DFT results

WBeO₄ (space group P3₁21) was studied in r²SCAN+U, where its net magnetic moment equals 0.00 μB/atom.
Within r2SCAN, Fe₄Sr₂GeAs₃ (space group Pmn2₁) is found to have a net magnetic moment of 0.08 μB/atom.
Zn23SnMo8N32 (space group Cm) was studied in r²SCANh, where its net magnetic moment equals 0.00 μB/atom.
Ni₂Ta₃Si (space group Fd-3m) was studied in r2SCAN, where its net magnetic moment equals 0.00 μB/atom.
Within r2SCAN, ThBi₂₄Pb₃Te₂₄S₄ (space group R3m) is found to have a net magnetic moment of 0.00 μB/atom.
Within r2SCAN, Ru₂CaB₂ (space group Fddd) is found to have a net magnetic moment of 0.00 μB/atom.
Within r2SCAN, InNi₃N (space group P6₃/mmc) (remark: the magnetic order is undecided) is found to have a net magnetic moment of 0.03 μB/atom.
Within r2SCAN, CuNiLa (space group Pnma) is found to have a net magnetic moment of 0.00 μB/atom.
Within r2SCAN, ZrZnMgSiN₄ (space group Pc) is found to have a net magnetic moment of 0.00 μB/atom.
Within r²SCAN+rVV10, Al₂CdGeAs₄ (space group I-4) is found to have a net magnetic moment of 0.00 μB/atom.
AlMn₄N₅ (space group R-3m) was studied in r2SCAN, where its net magnetic moment equals 0.00 μB/atom.
NbO₂ (space group Pna2₁) was studied in r2SCAN, where its net magnetic moment equals 0.00 μB/atom.